With PBE0-D3(BJ), we obtain for the gas-phase reaction W(O)HCl3 → WOCl2 + HCl (remark: not checked against measurements; a ground state's spin is unsure) a reaction enthalpy at 298 K of 155.4 kJ/mol and a reaction entropy at 298 K and 1 bar of 160 J/(mol K).
Calculations on the gas-phase reaction GaMe2(NEtMe) → GaMe2(NHMe) + C2H4 with r2SCAN-D4//PBE0-D3(BJ) (remark: not checked against measurements) yield a reaction enthalpy at 298 K of 83.0 kJ/mol.
Calculations on the gas-phase reaction Cu(OtBu) → Cu(OH) + Me2C=CH2 with ωB97M(2)//PBE0-D3(BJ) (remark: not checked against measurements) yield a reaction enthalpy at 298 K of 64.0 kJ/mol.
Calculations on the gas-phase ligand exchange ScCl3 + Al(C2H5)3 → Sc(C2H5)Cl2 + Al(C2H5)2Cl with PBE0-D3(BJ)//ωB97X-D3(BJ) (remark: not checked against measurements) yield a reaction enthalpy at 298 K of 21.0 kJ/mol.